Crystal  Symmetry  Theory  Remark  Energy of mixing from HfZr2Ga2 and TiZr2Ga2 in the P4/mbm structure [meV/atom]
HfTiZr4Ga4  #83  BLYP  doubtful: it includes the strain energy of another functional's geometry  3.921